orthorhombic Ni2AlAs (space group Pmc21, orthorhombic), +1% biaxial strain in the (100) plane by PW91 => atomic volume 13.8 Å^3/atom
monoclinic TiPdNi2Si4 (space group Pm, monoclinic), +5.4% shear strain between [001] and [010] by PBEsol => DOS within ~0.2 eV of E_F 0.567 states/eV per atom, energy difference ΔE with respect to the unstrained lattice 5.541 meV per atom, τ 2.206 GPa
hexagonal ZnS (space group P63/mmc, hexagonal) by PBEsol => formation energy per atom -0.52 eV per atom; vs experimental value: ZnS (F-43m): formation enthalpy -205.98 kJ/mol (298 K, more stable of two crystalline forms)
trigonal Mg3Zn3S5Se (space group P3m1, trigonal), -0.75% uniaxial strain along [11-20] by PET-MAD-S 1.6 (machine-learned potential) => energy difference ΔE with respect to the unstrained lattice 0.263 meV per atom, longitudinal stress in uniaxial tension (+) or compression (−) -0.535 GPa
Sn2PbSiO8 (space group I-4m2) by r2SCAN (remark: doubtful: it includes the strain energy of another functional's geometry) => formation energy per atom -1.69 eV per atom
orthorhombic Sn2HfTiO6 (space group Amm2, orthorhombic), on the lattice of Pb2HfTiO6 by PBEsol (remark: without LO-TO splitting) => highest optical phonon frequency at Γ 705 cm-1
orthorhombic Os9Fe3B5 (space group Amm2, orthorhombic) by PBE => a-axis lattice constant 2.840 Å, unit cell dimension b 15.58 Å, c-axis length 8.984 Å
cubic Lu2CdS4 (space group Fd-3m, cubic) by LAK => directionally averaged hole effective mass (harmonic mean) 0.553 m0
In3Ga4As7 (space group R3m) by PBEsol => atomic volume 25.1 Å^3/atom
Ba2FeTaO6 (space group P4/mmm) by PBEsol => largest single-site spin moment (m_max) 3.480 Bohr magnetons
rhombohedral LiBiO3 (space group R-3c, rhombohedral), on the lattice of LiNbO3 by HSE06@PBE => calculated VBM–CBM gap 2.29 eV; vs experimental value: unstrained LiBiO3 (Pccn): band gap 1.63 eV
trigonal Au2AgIn2 (space group P3m1, trigonal), at 4 GPa by PBE+D3(BJ) => a-axis lattice constant 3.007 Å, c-axis length 24.60 Å, volumetric mass density 12.61 g/cm³, average nearest-neighbor distance ⟨d_NN⟩ 2.916 Å, minimum first-shell distance around Au 2.827 Å, longest Au–X distance (X = first-shell neighbor) 3.017 Å
trigonal TiNb2N3 (space group P-3m1, trigonal) by rSCAN => DOS within ~0.2 eV of E_F 0.415 states/eV per atom
tetragonal PtCu5 (space group P4/mmm, tetragonal), on the lattice of NiCu5 by PBEsol => DOS within ~0.2 eV of E_F 0.375 states/eV per atom
A15 V3Ge (space group Pm-3n) by revTPSS (remark: doubtful: it includes the strain energy of another functional's geometry) => formation energy per atom -0.42 eV per atom; vs experimental value: formation enthalpy -141.2 kJ/mol, or -0.3659 eV/atom (cubic, 298 K)
Fe9CoPtPd (space group Pm), -0.8% uniaxial strain along [001] by PBEsol => DOS within ~0.4 eV of E_F 0.847 states/eV per atom, spin polarization around the Fermi energy -43.82 %, largest single-site spin moment (m_max) 2.735 Bohr magnetons, energy difference ΔE with respect to the unstrained lattice 0.407 meV per atom, longitudinal stress in uniaxial tension (+) or compression (−) -1.158 GPa